Calculated properties

Al2NiPt (No. 31), -2% biaxial strain in the (100) plane / PBE / average volume per atom 13.7 Å3/atom
rutile-type calcium bromide (No. 136) / GLLB-SC / orientationally averaged effective hole mass (harmonic average) 1.885 m0
NbAg2KS4 (No. 121) / PET-OMAD-S (machine-learned potential) (remark: doubtful: it relaxed to a cell whose proportions differ from the given one's by over 8%; without LO-TO splitting) / ω_max(Γ) 411 cm-1
bismuth(III) sulfide, 2D sheet, +1% biaxial strain in its plane / PBE0@PBE / IP 7.21 eV
zinc-blende GaAs (F-43m), -2% biaxial strain in the (001) plane / PBE (remark: doubtful: the gap is so narrow that the bands may be inverted) / orientationally averaged effective hole mass (harmonic average) 0.041 m0 [measured: unstrained GaAs (F-43m): hole mass 0.5 m_e (averaged)]
PtPdGa2 (P4/mmm) / PET-OMat-S (machine-learned potential) / G_Hill 22.00 GPa / VRH Young's modulus 62.74 GPa / elastic stiffness coefficient c11 153.0 GPa / elastic stiffness coefficient c12 135.9 GPa / elastic stiffness coefficient c13 133.3 GPa / elastic stiffness coefficient c33 159.4 GPa
HfVCN (No. 123), on the lattice of TiHfCN / PBE / theoretical band gap 0.00 eV
Ta3Nb3Pb2 (R32), -1.2% biaxial strain in the (0001) plane / PBE / cell parameter a 7.596 Å / unit-cell parameter c 9.322 Å / calculated density 13.22 g/cm^3 / average distance from each atom to its closest neighbor 2.763 Å / shortest Pb nearest-neighbour distance 2.988 Å / longest Pb–neighbour distance in the first coordination sphere 3.015 Å